DFT results

formula, case, method, remark, ΔRA relative to the clean boundary [fΩ m²], specific resistance [fΩ m²], mean probability of electron backscattering at the interface [%], ballistic Landauer conductance per unit area [×10¹⁵ S/m²]
W at the Σ7 (321) symmetric tilt boundary with a [-111] tilt axis in fcc iridium, "Ir-site substitution, solute areal density 3.62 nm⁻²", PBEsol + Landauer transport, the same calculation in r2SCAN missed its lab check on pure metals' clean boundaries; the solute hardly binds there; the solute's site lies off the boundary plane; may not be converged, 0.197, 0.920, 65.0, 0.7061